Simulation summary

At the r2SCAN+rVV10 with HSE06 band edges level, a S dopant on a Cl site (SCl) in Be2Te7Cl6 (Pnnm) (Wyckoff site 8h, x = 0.14, y = 0.15, z = 0.15) shows a charge-state transition level (1+/0) referenced to the VBM of 0.42 eV, a charge-state transition level (1+/0) under the CBM of 1.37 eV, a charge-state transition level (0/1-) referenced to the VBM of 0.56 eV and a charge-state transition level (0/1-) under the CBM of 1.23 eV.
At the DFT-r2SCAN level, a chemically disordered alloy of Hf0.524Ti1.476Cu (I4/mmm) shows an average volume per atom of 16.1 A^3/atom.
According to r2SCAN with HSE06 band edges, a Ti monovacancy (VTi) in titanium pyroarsenate (C2/c) (remark: further charges may be stable) has a number of unpaired electrons per defect of charge +4 of 0.00, a number of unpaired electrons per defect of charge +2 of 0.00, a number of unpaired electrons per defect of charge 0 of 0.00, a number of unpaired electrons per defect of charge -2 of 2 and a number of unpaired electrons per defect of charge -4 of 0.00.
At the r2SCAN+rVV10 with HSE06 band edges level, a Hf dopant on a Dy site (HfDy) in Na3DyCl6 (P2_1/c) (remark: further charges may be stable; 4f levels left out) shows a charge-state transition level (1+/0) referenced to the VBM of 4.89 eV, a charge-state transition level (1+/0) under the CBM of 1.88 eV, a charge-state transition level (0/1-) referenced to the VBM of 6.06 eV and a charge-state transition level (0/1-) under the CBM of 0.70 eV.